Within r2SCAN on HSE06 geometries, Cd(Ga)–Cd(Ga) in wurtzite GaN [P6₃mc, no. 186] (charge -1, spin 1/2, about Cs symmetry, nucleus: Ga with 4 N at 1.92 to 1.96 Å, 5.04 Å from the atom with the most spin, mean of 2 alike) is found to have a quadrupole coupling eQVzz/h of ⁶⁹Ga of -6.52 MHz and a net spin on the atom (in its Voronoi cell) of 0.001 electrons.
Within PBEsol on HSE06 geometries, Si(Ga)–Ti(Ga) in β-Ga₂O₃ [C2/m, no. 12] (charge +1, spin 1/2, on the Ga site with 4 O at a mean 1.84 Å and the Ga site with 6 O at a mean 2.00 Å, about Cs symmetry, nucleus: Ga with 4 O at 1.83 to 1.87 Å, 3.46 Å from the atom with the most spin, mean of 2 alike) is found to have a quadrupole coupling eQVzz/h of ⁶⁹Ga of 14.5 MHz and a net spin on the atom (in its Voronoi cell) of 0.001 electrons.